Calculated properties

crystal  symmetry  system  functional  remark  result
wurtzite GaN  P63mc  Cd on Ga's site next to Cd on Ga's site, in its lowest form at each charge  r²SCAN  not checked against measurements  relaxation volume in charge state -1 with the Fermi level at the valence band maximum 16.6 Å^3; Ω_rel for q = -1 with E_F at the conduction-band minimum 10.9 Å^3; gradient of formation energy against tensile biaxial strain, (001) plane, charge -1, p-type limit (E_F at VBM) -313 meV/%; rate of change of the formation energy with uniaxial-stress tensile strain along [100], q = -1, Fermi energy at the valence band edge, lowest value over orientations -117 meV/%; max. dE_f/dε over orientations (uniaxial stress ∥ [100], tensile ε > 0, q = -1, E_F = E_VBM) -100 meV/%
diamond (C)  -  S_C-N_C associate, lowest-energy configuration for each charge state  DD-r2SCAN  -  relaxation volume in charge state +2 with the Fermi level at the valence band maximum 8.7 Å^3; Ω_rel for q = +2 with E_F at the conduction-band minimum 10.5 Å^3; gradient of formation energy against tensile biaxial strain, (001) plane, charge +2, p-type limit (E_F at VBM) -458 meV/%; rate of change of the formation energy with uniaxial-stress tensile strain along [110], q = +2, Fermi energy at the valence band edge, lowest value over orientations -288 meV/%; max. dE_f/dε over orientations (uniaxial stress ∥ [110], tensile ε > 0, q = +2, E_F = E_VBM) -165 meV/%
zinc-blende GaSb  F-43m  Be on Ga's site next to Te on Sb's site, in its lowest form at each charge  r²SCAN  not checked against measurements  relaxation volume in charge state 0 -11.5 Å^3; slope of the defect formation energy versus biaxial strain in the (001) plane (tensile positive) for charge state 0 44 meV/%; dE_f/dε (uniaxial stress ∥ [110], tensile ε > 0, q = 0) 21 meV/%
sapphire (Al2O3)  -  Zr_Al-Ga_Al associate, lowest-energy configuration for each charge state  HSE06  not checked against measurements  relaxation volume in charge state -1 with the Fermi level at the valence band maximum 21.9 Å^3; Ω_rel for q = -1 with E_F at the conduction-band minimum 13.7 Å^3; gradient of formation energy against tensile biaxial strain, (001) plane, charge -1, p-type limit (E_F at VBM) -729 meV/%; strain derivative of the defect formation energy under uniaxial tension along [100], charge state -1, Fermi level at the VBM -255 meV/%
β-Ga2O3  C2/m  Li_Ga-Hf_Ga associate, lowest-energy configuration for each charge state  HSE06  not checked against measurements  relaxation volume in charge state 0 10.7 Å^3
wurtzite AlN  P63mc  Be on Al's site next to a vacancy of Al, in its lowest form at each charge  DD-r2SCAN  the spin is unsure; not checked against measurements  relaxation volume in charge state 0 1.9 Å^3; slope of the defect formation energy versus biaxial strain in the (001) plane (tensile positive) for charge state 0 -5 meV/%; rate of change of the formation energy with uniaxial-stress tensile strain along [100], q = 0, lowest value over orientations -3 meV/%; rate of change of the formation energy with uniaxial-stress tensile strain along [100], q = 0, highest value over orientations 0 meV/%
InP  -  Ag_In center, lowest-energy configuration for each charge state  r²SCAN  -  relaxation volume in charge state 0 -6.2 Å^3; slope of the defect formation energy versus biaxial strain in the (001) plane (tensile positive) for charge state 0 24 meV/%; rate of change of the formation energy with uniaxial-stress tensile strain along [110], q = 0, lowest value over orientations 12 meV/%; rate of change of the formation energy with uniaxial-stress tensile strain along [110], q = 0, highest value over orientations 12 meV/%
diamond cubic Si  Fd-3m  Se on Si's site next to interstitial Cl, in its lowest form at each charge  DD-r2SCAN  -  relaxation volume in charge state 0 22.0 Å^3; minimum dE_f/dε over defect orientations for biaxial tensile strain in the (001) plane, charge state 0 -194 meV/%; upper bound over defect orientations of the formation energy change per unit tensile biaxial strain in the (001) plane, defect charge 0 -162 meV/%; rate of change of the formation energy with uniaxial-stress tensile strain along [110], q = 0, lowest value over orientations -196 meV/%; rate of change of the formation energy with uniaxial-stress tensile strain along [110], q = 0, highest value over orientations 15 meV/%